At the r2SCAN+rVV10 level, a freestanding Hf0.5Zr0.5O2 membrane with (100) faces and 6 cation layers, derived from the polar oIII polymorph (Pca2_1) (polar axis ∥ c, Hf–Zr alternating planes, 1×2 cell, bare, 1 Ca on Hf and 1 V_O per 51 Å² cell, dopants at the outermost cation layer of the lower-vacuum-level face (as found before doping)) (remark: not checked against measurements) shows an incorporation energy per Ca dopant from rocksalt CaO, with monoclinic HfO2 as by-product of -0.182 eV per Ca and a ΔE_vac(doped) − ΔE_vac(undoped), both taken as the originally higher-E_vac face minus the originally lower one of 0.68 eV.